Simulation summary

According to r²SCAN+rVV10, the band of the Si-H stretch of SiH bonded to Ge and two Si (one mode per cell) at the reacting site after the step SiHCl3(g) → SiCl3* + H* (at the two atoms of one dimer (bare Si and bare Ge)) on (2×1) reconstruction of clean Si(001) (2.4 nm² cell) (remark: the product may have lower forms) has a wave number (harmonic) of 2170 cm-1, a Morse-corrected vibrational frequency of 2090 cm-1 and a ν̃_harm with H replaced by ²H of 1561 cm-1.
At the RPBE at r²SCAN's lattice level, Be on C's site next to interstitial H in C (Fd-3m) (charge 0, Cs symmetry, local vibrational mode: the 2nd highest of 3) (remark: may depend on the cell's size and k-points) shows a wave number within the harmonic approximation of 2151 cm-1.
According to r²SCAN+rVV10, the band of the Ge-H stretch of GeH bonded to three Ge (one mode per cell) at the reacting site after the step SiH3CH3(g) → SiH2CH3* + H* (at the two atoms of one dimer (bare Ge and bare Ge)) on (2×1) reconstruction of clean Ge(001) (2.6 nm² cell) (remark: the product may have lower forms) has a wave number (harmonic) of 2040 cm-1, a Morse-corrected vibrational frequency of 1958 cm-1 and a ν̃_harm with H replaced by ²H of 1452 cm-1.
At the r2SCAN meta-GGA level, the Si_C-Si_C complex in 4H-silicon carbide (4H polytype, charge +1, Cs symmetry, local vibrational mode: the 2nd highest of 3, in a phonon gap) (remark: its lab check passed, but had no case like this) shows a wave number within the harmonic approximation of 667 cm-1 and a harmonic LVM frequency ω with ³⁰Si instead of ²⁸Si as the defect Si atom of 658 cm-1.
According to HSE06 at r²SCAN's lattice, the O_F-O_F complex in calcium fluoride (Fm-3m) (charge 0, D2h symmetry, local vibrational mode: the 3rd highest of 3) (remark: may lie within the host's longitudinal optical band) has a wave number within the harmonic approximation of 456 cm-1.
At the r²SCAN+rVV10 level, the band of the bend of SiH bonded to Cl and two Rh (the higher in wavenumber of 2 such; one mode per cell) at the reacting site before the step SiH2Cl* → SiH2* + Cl* (earlier: SiH2Cl2 dissociates at its bond to Cl) on bare Rh(111) (1.0 nm² cell) (remark: such values missed their lab check in r2SCAN+rVV10) shows a wave number (harmonic) of 746 cm-1 and a ν̃_harm with H replaced by ²H of 541 cm-1.
At the rev-vdW-DF2 level, the band of the antisymmetric N-H stretch of weakly hydrogen-bonded NH2 bonded to Si (3 modes per cell) at the reacting site before the step N-H* + Mo(NtBu)2(NMe2)2 → N-Mo(NtBu)2(NMe2)* + HNMe2 on β-Si3N4(0001) with NH2 and NH coverages of 6.0 and 6.0 nm⁻² (1.5 nm² cell) (remark: such values missed their lab check in r2SCAN+rVV10) shows a harmonic vibrational frequency (intensity-weighted average) of 3491 cm-1.
At the DFT (PBEsol) level, the band of the rock of CH3 bonded to C (mixed with the wag of CH2 bonded to C and Zn; the 2nd highest in wavenumber of 4 such; 2 modes per cell) at the reacting site after the step ZnEt2 → ZnEt* + Et* on Ru(0001), with a quarter layer of O in hcp hollows (2×2) (1.0 nm² cell) (remark: such values missed their lab check in r2SCAN+rVV10; the product may have lower forms) shows a harmonic vibrational frequency (intensity-weighted average) of 1108 cm-1.
According to rev-vdW-DF2, the band of the rock of CH3 bonded to Si (the highest in wavenumber of 3 such; 3 modes per cell) at the reacting site before the step O-SiMe3* + Si2Cl6 → O-Si(SiCl3)Cl2* + SiMe3Cl (earlier: SiMe3(NMe2) binds at O-H and loses NMe2 as HNMe2; SiCl3 = trichlorosilyl) on (101)-oriented alpha-cristobalite SiO2 with 4.9 Q3 Si-OH surface sites per nm² (1.6 nm² cell) (remark: such values missed their lab check in r2SCAN+rVV10) has a harmonic vibrational frequency (intensity-weighted average) of 839 cm-1.
According to HSE06 at r²SCAN's lattice, Be_Ga in zinc-blende gallium phosphide (charge -1, Td symmetry, local vibrational mode: the highest of 3, 3-fold degenerate) has a harmonic vibrational frequency (64-site supercell, single k-point) of 506 cm-1.
At the r²SCAN+rVV10 level, the band of the Hf-O stretch of O bonded to three Hf (mixed with the antisymmetric Hf-O stretch of O bonded to three Hf; the lower in wavenumber of 2 such; one mode per cell) at the reacting site after the step O-H* + O-HfCl3* → (O)2HfCl2* + HCl (earlier: HfCl4 binds at O-H and loses Cl as HCl; one surface proton had also moved) on hydroxylated (001) face of monoclinic-phase HfO2 with bridge-bonded OH at an areal density of 7.6 nm⁻² (1.1 nm² cell) (remark: such values missed their lab check in r2SCAN+rVV10; the product may have lower forms; less sure, as it couples to atoms that were held) shows a wave number (harmonic) of 412 cm-1.
According to r²SCAN+rVV10, the band of the rock of CH2 bonded to C and Ru (mixed with the rock of CH3 bonded to C; twist of CH2 bonded to C and Ru; the lower in wavenumber of 2 such; one mode per cell) at the reacting site after the step Ru(dmbd)(CO)3 → Ru(dmbd)(CO)2* + CO* (dmbd = 2,3-dimethylbutadiene) on bare Al(111) (1.1 nm² cell) (remark: such values missed their lab check in r2SCAN+rVV10; the product may have lower forms) has a wave number (harmonic) of 1013 cm-1 and a ν̃_harm with H replaced by ²H of 809 cm-1.
At the rev-vdW-DF2 level, the band of the O-H stretch of hydrogen-bonded OH bonded to two Al (one mode per cell) at the reacting site after the step O-H* + RuCp2 → O-Ru(C5H5)* + CpH on hydroxylated α-Al2O3(0001) (15.3 bridging OH/nm²) (1.4 nm² cell) (remark: such values missed their lab check in r2SCAN+rVV10; the product may have lower forms) shows a wave number (harmonic) of 3602 cm-1.
At the DFT (PBEsol) level, the band of the bend of OH bonded to Ga (one mode per cell) at the reacting site after the step O-H* + Si(OEt)4 → O-Si(OEt)3* + EtOH on amorphous InGaZnO4 with 6.9 OH per nm² (1.2 nm² cell) (remark: such values missed their lab check in r2SCAN+rVV10; one small patch, and a learned potential made the glass; the product may have lower forms) shows a wave number (harmonic) of 1036 cm-1.
At the PBEsol at r²SCAN's lattice level, the N_i-Mn_Ga complex in wurtzite gallium nitride (charge -1, Cs symmetry, local vibrational mode: the 3rd highest of 3, in a phonon gap) (remark: its lab check passed, but had no case like this) shows a wave number within the harmonic approximation of 411 cm-1.
At the PBEsol at r²SCAN's lattice level, the O_i-Al_Y complex in C-type yttrium oxide (charge 0, C1 symmetry, local vibrational mode: the highest of 2, mainly a stretch of O-O) (remark: its lab check passed, but had no case like this) shows a wave number within the harmonic approximation of 863 cm-1.
According to r2SCAN meta-GGA, the H_i-Si_In complex in zinc-blende indium phosphide (charge 0, C3v symmetry, local vibrational mode: the 6th highest of 7, mostly of atoms other than the defect's H and Si, degenerate, in a phonon gap) (remark: its lab check passed, but had no case like this) has a wave number within the harmonic approximation of 283 cm-1.
At the PBEsol at r²SCAN's lattice level, the Zn_In-N_O complex in bixbyite indium oxide (Ia-3) (charge +3, C1 symmetry, local vibrational mode: the highest of 3) (remark: its lab check passed, but had no case like this) shows a wave number within the harmonic approximation of 1114 cm-1.
At the PBEsol at r²SCAN's lattice level, the Si_Ga-Be_Ga complex in cubic gallium arsenide (charge 0, Cs symmetry, local vibrational mode: the 3rd highest of 6) shows a harmonic vibrational frequency (64-site supercell, single k-point) of 422 cm-1.
According to rev-vdW-DF2, the band of the antisymmetric Mo-Cl stretch of Cl bonded to Co and Mo (one mode per cell) at the reacting site after the step MoCl5 → MoCl4* + Cl* on pristine Co(0001) slab (0.8 nm² cell) (remark: such values missed their lab check in r2SCAN+rVV10; the product may have lower forms) has a wave number (harmonic) of 307 cm-1.
At the r2SCAN meta-GGA level, B on Mg's site next to Ga on Mg's site in MgO (Fm-3m) (charge 0, Cs symmetry, local vibrational mode: the 2nd highest of 3) (remark: its lab check passed, but had no case like this) shows a wave number within the harmonic approximation of 1078 cm-1 and a harmonic vibrational frequency with the defect's ¹¹B replaced by ¹⁰B of 1107 cm-1.
At the DFT (PBEsol) level, the band of the bend of OH bonded to three La (mixed with the bend of OH bonded to Hf and two La; the 3rd highest in wavenumber of 3 such; 6 modes per cell) at the reacting site after the step O-H* + HfCl4 → O-HfCl3* + HCl on hydroxylated (0001) surface of hexagonal La2O3 with 10.0 OH groups per square nanometer (1.2 nm² cell) (remark: such values missed their lab check in r2SCAN+rVV10; one of several forms of this termination; the product may have lower forms; less sure, as it couples to atoms that were held) shows a harmonic vibrational frequency (intensity-weighted average) of 521 cm-1.
According to DFT (PBEsol), N on Se's site next to a vacancy of Se in 2H-WSe2 (P63/mmc) (2H polytype, at the measured lattice, charge 0, C1 but nearly C3v symmetry, local vibrational mode: the 2nd highest of 3) has a wave number within the harmonic approximation of 702 cm-1.
At the RPBE level, N on S's site next to a vacancy of S in 2H-WS2 (P63/mmc) (2H polytype, at the measured lattice, charge +1, C3v symmetry, local vibrational mode: the 2nd highest of 2) shows a wave number within the harmonic approximation of 504 cm-1.